DFT results

formula & system & functional & remark & result \\
\hline
Al at the Σ11 (332)[1-10] symmetric tilt grain boundary in bcc Mo & substituting for Mo 3.8 Å from the boundary plane, one solute atom per 0.93 nm² & r²SCAN & this method missed its lab check & segregation energy relative to a substitutional site in bulk Mo (negative = favorable segregation) 0.07 eV \\
Si at the coincidence interface of Mo(110) with TiN(001) & one solute atom per 0.84 nm², matched at 12:10 surface cells, rotated by 26.2°, TiN strained by -1.9% and -4.1% & RPBE & not checked against measurements; an idealized interface, with no sites tried inside the TiN & E_seg at the most favorable segregation site, relative to a substitutional site in bulk Mo (negative if bound) -1.43 eV \\